In substituting for one Rh atom at a depth of 0.2 Å in Al/Rh-terminated RhAl(110) (In moves off-site on relaxation) was studied in rev-vdW-DF2, where its height of In above the clean surface's top atoms equals 0.82 Å, its displacement of In from the lattice site equals 1.01 Å, its distance from In to the nearest Al equals 2.85 Å, its distance from In to the nearest Rh equals 2.99 Å, its Bader charge of In equals -0.01 e and its largest displacement of a host atom equals 0.17 Å.
Within rev-vdW-DF2, the In_Ta defect 3.3 Å beneath the Si-terminated (10-12) surface of TaSi2 is found to have a height of In above the clean surface's top atoms of -2.96 Å, a displacement of In from the lattice site of 0.35 Å, a distance from In to the nearest Si of 2.73 Å, a distance from In to the nearest Ta of 3.12 Å, a Bader charge of In of 0.40 e and a largest displacement of a host atom of 0.84 Å.
In in place of one Ni atom in the top plane of the Ni-terminated δ-Ni2Si(100) surface (axes b < a < c, In relaxes off the site) was studied in rev-vdW-DF2, where its height of In above the clean surface's top atoms equals 0.91 Å, its displacement of In from the lattice site equals 0.92 Å, its distance from In to the nearest Si equals 2.82 Å, its distance from In to the nearest Ni equals 2.87 Å, its Bader charge of In equals 0.35 e and its largest displacement of a host atom equals 0.32 Å.
Within rev-vdW-DF2, one indium atom incorporated on the silicon sublattice in the outermost plane of the silicon-terminated (10-12) face of NbSi2 is found to have a height of In above the clean surface's top atoms of 0.59 Å, a displacement of In from the lattice site of 0.61 Å, a distance from In to the nearest Si of 2.89 Å, a distance from In to the nearest Nb of 2.93 Å, a Bader charge of In of 0.02 e and a largest displacement of a host atom of 0.08 Å.
a substitutional In atom in the top layer of Rh(111) was studied in rev-vdW-DF2, where its height of In above the clean surface's top atoms equals 0.51 Å, its displacement of In from the lattice site equals 0.51 Å, its distance from In to the nearest Rh equals 2.78 Å, its Bader charge of In equals 0.56 e and its largest displacement of a host atom equals 0.04 Å.
In in place of one Al atom 4.9 Å below the Al/Sc-terminated Al3Sc(111) surface was studied in rev-vdW-DF2, where its height of In above the clean surface's top atoms equals -4.89 Å, its displacement of In from the lattice site equals 0.04 Å, its distance from In to the nearest Sc equals 2.92 Å, its distance from In to the nearest Al equals 2.93 Å, its Bader charge of In equals -0.92 e and its largest displacement of a host atom equals 0.10 Å.
a single indium solute atom on a substitutional site 4.5 Å below the (111) surface of palladium was studied in rev-vdW-DF2, where its height of In above the clean surface's top atoms equals -4.48 Å, its displacement of In from the lattice site equals 0.03 Å, its distance from In to the nearest Pd equals 2.77 Å, its Bader charge of In equals 0.83 e and its largest displacement of a host atom equals 0.07 Å.
Within rev-vdW-DF2, indium incorporated at one Si lattice site 0.6 Å beneath the Si-terminated (111) surface of TiSi2 (C54) (unit cell with a < b < c) (remark: the clean surface is partly reconstructed) is found to have a height of In above the clean surface's top atoms of 0.06 Å, a displacement of In from the lattice site of 0.69 Å, a distance from In to the nearest Si of 2.65 Å, a distance from In to the nearest Ti of 2.69 Å, a Bader charge of In of -0.14 e and a largest displacement of a host atom of 0.24 Å.
Within rev-vdW-DF2, In in place of one Co atom 0.7 Å below the Si-terminated CoSi2(111) surface (In relaxes off the site) is found to have a height of In above the clean surface's top atoms of 1.42 Å, a displacement of In from the lattice site of 2.10 Å, a distance from In to the nearest Si of 2.70 Å, a Bader charge of In of 0.35 e and a largest displacement of a host atom of 0.14 Å.
In in place of one Ti atom 4.0 Å below the Al-terminated Al3Ti(110) surface was studied in rev-vdW-DF2, where its height of In above the clean surface's top atoms equals -3.58 Å, its displacement of In from the lattice site equals 0.44 Å, its distance from In to the nearest Al equals 2.81 Å, its Bader charge of In equals -0.64 e and its largest displacement of a host atom equals 0.53 Å.
Within rev-vdW-DF2, the In_Mo defect 0.6 Å beneath the Si-terminated (110) surface of Mo3Si is found to have a height of In above the clean surface's top atoms of -0.08 Å, a displacement of In from the lattice site of 0.52 Å, a distance from In to the nearest Si of 2.66 Å, a distance from In to the nearest Mo of 2.95 Å, a Bader charge of In of 0.35 e and a largest displacement of a host atom of 0.15 Å.
Within rev-vdW-DF2, substitutional In at the Co site 3.0 Å below the Co/Si-terminated CoSi(100) surface (remark: metastable, as a structure with a displaced host atom lies over 1 eV lower) is found to have a height of In above the clean surface's top atoms of -2.81 Å, a displacement of In from the lattice site of 0.26 Å, a distance from In to the nearest Co of 2.56 Å, a distance from In to the nearest Si of 2.57 Å, a Bader charge of In of 0.40 e and a largest displacement of a host atom of 0.57 Å.
Within rev-vdW-DF2, indium incorporated at one Si lattice site 3.1 Å beneath the PtSi(011) surface (Si-terminated) (b < a < c setting) is found to have a height of In above the clean surface's top atoms of -2.90 Å, a displacement of In from the lattice site of 0.17 Å, a distance from In to the nearest Pt of 2.60 Å, a distance from In to the nearest Si of 2.98 Å, a Bader charge of In of 0.83 e and a largest displacement of a host atom of 0.37 Å.
In in place of one Rh atom 3.3 Å below the Si-terminated MnP-type RhSi(011) surface (axes b < a < c) was studied in rev-vdW-DF2 (remark: a whole plane shifted sideways, so it may depend on the slab's size), where its height of In above the clean surface's top atoms equals -3.11 Å, its displacement of In from the lattice site equals 0.21 Å, its distance from In to the nearest Si equals 2.62 Å, its distance from In to the nearest Rh equals 2.76 Å, its Bader charge of In equals 0.49 e and its largest displacement of a host atom equals 0.46 Å.